DFT results

| Compound | Symmetry | System | Functional | Remark | Result | experimental value |
|---|---|---|---|---|---|---|
| cadmium mercury sulfide CdHgS<sub>2</sub> | R3m | - | DFT (PBE) | - | ΔH<sub>f</sub> -0.40 eV per atom | - |
| Mg₂AsI | R3m, #160 | cell parameters taken from Mg₂AsBr | vdW-DF | - | lowest zone-center optical phonon frequency (negative if imaginary) 37.27 cm-1 | - |
| C2 Hf1 Si1 | Cm | - | DFT (PBEsol) | - | volume 12.9 A^3/atom | - |
| Se1 Te1 | P1 | ordered, space group P1, 33% unlike pairs | DFT (PBE) | doubtful: the gap is so narrow that the bands may be crossed or inverted | computed band-gap energy 0.12 eV | Se0.5Te0.5 (alloy, P3121): optical gap = 0.75 eV (approximate, nominal composition, optical absorption) |